DFT results

1. single Cl atom inserted into amorphous Ru$_{37}$Ta$_{37}$N$_{26}$, in one cell, at the highest saddle of the easiest endless path, with nearby atoms Ru 2.23, Ru 2.26, Ta 2.37, Ta 2.40, Ru 2.48, Ta 2.90 Å away: r²SCAN (remark: a learned potential made the glass) Bader charge of Cl -0.74 e, rough partial volume of Cl 19.7 Å³, largest displacement of a host atom (one of Ta) 0.99 Å
2. RhCp adsorbed on Rh(100): rev-vdW-DF2 (remark: this method missed its lab check) formation energy (against Rh(s), CH4(g) and H2(g)) 4.41 eV
3. cubic Ga$_{3}$AlP$_{4}$ (P$\bar{4}$3m), arsenic interstitial, atomically ordered alloy: r²SCAN distance from the As atom to its nearest neighbour, Ga (charge -1) 2.29 Å
4. a-InGaZnO (In:Ga:Zn = 2:3:1), O atom (bonded to 1 In and 2 Ga; 2.64 Å from the defect) at interstitial H (charge -1; as H on metal; nearest metals Ga at 1.6 Å, In at 1.9 Å, Ga at 2.9 Å, In at 3.3 Å and Ga at 3.4 Å): r²SCAN (remark: not checked against measurements; a learned potential made the glass; usually not the lowest form at this charge; includes a lasting rearrangement of the glass; without the cell's charged background, about 0.2 eV higher per unit of positive charge; with the core hole its sign may differ) initial-state O 1s binding-energy shift (relative to its element's mean in the defect-free film) 0.20 eV, initial-state O 1s binding-energy shift (relative to the same atom without the defect) 0.18 eV